Calculated properties

Task: estimate the r²SCAN result for tetragonal LiAgAl2Se4 (space group I-4) (remark: without LO-TO splitting).
Answer: top optical phonon 368 cm⁻¹

Q: What does HSE06 give for trigonal InSnSb (space group P3m1) (-1.5% uniaxial deformation along [0001]) (remark: without LO-TO splitting)?
A: The top optical phonon is 128 cm⁻¹.

Task: estimate the GGA-PBEsol result for monoclinic AgIn2Sb (space group Cm) (remark: without LO-TO splitting).
Answer: top optical phonon 131 cm⁻¹

Task: estimate the PET-OMat-S (machine-learned potential) result for trigonal BaLaSi2Ge2 (space group P-3m1) (remark: without LO-TO splitting).
Answer: top optical phonon 271 cm⁻¹